Calculated properties

AgPbAs [P42/mmc, #131]
functional: optB88-vdW
density of states within about 0.2 eV of the Fermi energy: 0.242 states/eV per atom